At the LDA level, pyrite-type GeN2 shows a lowest optical phonon at the zone centre (negative if imaginary) of 225.5 cm⁻¹. According to PBEsol, Y4PSbBi2 (P2/m) has a density of states within about 0.4 eV of the Fermi level of 0.218 states/eV per atom and a highest zone-centre vibration of the computed cell of 233.7 cm⁻¹.